Calculated properties

| formula | symmetry | method | remark | Pugh's ratio B/G | vl [km/s] | shear-wave speed cs [km/s] | mean acoustic wave velocity [km/s] | TD [K] | κL,min [W m-1 K-1] |
|---|---|---|---|---|---|---|---|---|---|
| NiFeO3 | R3 | r2SCAN+U | - | 2.05 | 7.46 | 4.06 | 4.53 | 632 | 1.9 |
| Ga2CuMn | P4/mmm | DFT (r2SCAN) | metallic, and in good metals electrons carry most of the heat | 1.90 | 4.65 | 2.59 | 2.88 | 360 | 0.96 |
| In2Te3O9 | Pnma | DFT (r2SCAN) | - | 1.89 | 4.17 | 2.32 | 2.58 | 314 | 0.82 |
| Os2HoSi2 | I4/mmm | DFT (r2SCAN) | metallic, and in good metals electrons carry most of the heat | 2.00 | 5.01 | 2.74 | 3.06 | 358 | 0.90 |
| Au4PdY | R3m | DFT (r2SCAN) | metallic, and in good metals electrons carry most of the heat | 4.22 | 3.50 | 1.49 | 1.68 | 188 | 0.51 |
| InSc2N | Cmcm | DFT (r2SCAN) | metallic, and in good metals electrons carry most of the heat | 1.42 | 6.19 | 3.73 | 4.12 | 479 | 1.2 |
| MnMg13 | C2/m | DFT (r2SCAN) | metallic, and in good metals electrons carry most of the heat | 1.97 | 5.78 | 3.18 | 3.54 | 376 | 0.86 |
| Y3CSb | Cmcm | DFT (r2SCAN) | metallic, and in good metals electrons carry most of the heat | 1.56 | 5.15 | 3.02 | 3.35 | 348 | 0.76 |